compound  symmetry  system  theory  total magnetic moment per atom [Bohr magnetons per atom]
Al2Ni5U  I4/mmm  -  PBEsol+SOC  0.11
CrLiTe2  P-3m1  spins parallel  DFT-LDA  0.75
Bi2CrGa2  Ibam  -  MGGAC  0.41
Pt4NiAg  P4/mmm  spins ferromagnetic  DFT-LDA  0.19